First-principles data

According to GGA-PBEsol, NbW2S6 (P-3m1, trigonal) (at p = 3 GPa) has a calculated VBM–CBM gap of 0.0 eV.

According to PBE+D3(BJ), InGaSSe (Cm) has a calculated VBM–CBM gap of 1.1 eV.

At the SCAN level, magnesium monoxide shows a calculated VBM–CBM gap of 5.4 eV. Measurements on it find a band gap of 7.8 eV (direct).

According to DFT-LDA, Sn5S2Se2Te (Imm2, orthorhombic) ((010) plane strained biaxially by -1.5%) has a calculated VBM–CBM gap of 0.0 eV.

According to B3PW91, potassium bromide (Fm-3m, cubic) (using the KI cell parameters) has a calculated VBM–CBM gap of 5.5 eV. In the lab, unstrained KBr (phase not stated) shows a band gap of 7.4 eV (single crystal, direct).

According to GGA-PBE, CdZn2Te3 (C222_1, orthorhombic) has a calculated VBM–CBM gap of 0.8 eV.

According to GGA-PBEsol, BaPbRu2O6 (P42/mcm) has a calculated VBM–CBM gap of 0.0 eV.

At the mBJ level, Zn2SiO4 (I-42d) (-1.5% biaxial strain in the (001) plane) shows a calculated VBM–CBM gap of 4.9 eV. Measurements on unstrained Zn2SiO4 (willemite, R-3) find a band gap of 5.4 eV.

At the GGA-PBE level, a sheet of InTe shows a calculated VBM–CBM gap of 1.3 eV.

At the DFT-LDA level, InAl5N3As3 (P3m1, trigonal) shows a calculated VBM–CBM gap of 0.0 eV.

At the r2SCAN+D3(BJ)-ATM+SOC level, NbMoSe2S2 (P3m1) (P3m1 order with 10% unlike pairs) shows a calculated VBM–CBM gap of 0.0 eV.

According to HSE06 hybrid DFT, SbB5N6 (P-6m2, hexagonal) has a calculated VBM–CBM gap of 0.0 eV.

According to HSE06@PBE, SnSi2O6 (C2, monoclinic) ((100) plane strained biaxially by +1.2%) has a calculated VBM–CBM gap of 5.2 eV.

At the HSE06@PBE level, monoclinic caesium hydrogen sulphate (-2.4% [100] uniaxial strain) shows a calculated VBM–CBM gap of 7.6 eV.

According to GGA-PBEsol, Ag4SnSe2S2 (P-42_1m, tetragonal) has a calculated VBM–CBM gap of 0.0 eV.

According to r2SCAN meta-GGA, BaTi2SnS6 (P4/mmm) (at 2 GPa) has a calculated VBM–CBM gap of 0.0 eV.

According to PBE0@PBE, a 2D form of BaIn2Te4 (using the BaBi2Te4 cell parameters) has a calculated VBM–CBM gap of 1.9 eV.

According to optB88-vdW, ScGaO3 (Pnma, orthorhombic) (+0.75% [001] uniaxial strain) has a calculated VBM–CBM gap of 4.0 eV.

According to rVV10, Zr2SnMoS8 (P2/m, monoclinic) has a calculated VBM–CBM gap of 0.0 eV.

According to GGA-PBE, InB7N8 (Amm2, orthorhombic) has a calculated VBM–CBM gap of 1.0 eV.

According to GGA-PBE, SbNiO3 (R3, rhombohedral) has a calculated VBM–CBM gap of 0.9 eV.

According to r2SCAN meta-GGA, PtIrSi2 (Pm, monoclinic) has a calculated VBM–CBM gap of 0.0 eV.

According to GGA-PBEsol, anatase titanium(IV) oxide ((001) plane strained biaxially by +1%) has a calculated VBM–CBM gap of 2.0 eV. Experiment gives unstrained TiO2 (anatase, I41/amd) a band gap of 3.2 eV (bulk value).

According to GGA-PBEsol, Tl3AsS3 (R3m) (at 1.5 GPa) has a calculated VBM–CBM gap of 0.5 eV.

According to GGA-PBEsol, β-Ga2O3 (C2/m) (+1.5% biaxial strain in the (010) plane) has a calculated VBM–CBM gap of 2.0 eV. In the lab, unstrained Ga2O3 (C2/m) shows a band gap of 4.9 eV (direct).

At the HSE06 hybrid DFT level, GeSc2Sb2Te7 (P3m1) shows a calculated VBM–CBM gap of 0.7 eV.

At the HSE06@PBE level, GaAlPSb (Cm, monoclinic) shows a calculated VBM–CBM gap of 1.1 eV.

According to GGA-PBE, Sc3Y2Al3N8 (Cm, monoclinic) has a calculated VBM–CBM gap of 0.9 eV.

According to HSE06@PBE, Mg2CdZn3O6 (P3m1, trigonal) ((0001) plane strained biaxially by +1%) has a calculated VBM–CBM gap of 1.9 eV.

At the HSE06@PBE level, In2GaAlO6 (P-6m2, hexagonal) (at p = 8 GPa) shows a calculated VBM–CBM gap of 4.0 eV.

At the GGA-PBEsol level, Co (Fm-3m) (at 10 GPa) shows a calculated VBM–CBM gap of 0.0 eV. Experimentally, Co (A1, Fm-3m) at ambient pressure has a band gap of 0 eV (metallic, no gap).

According to DFT-LDA, Ga2NAs (P-4m2) has a calculated VBM–CBM gap of 0.0 eV.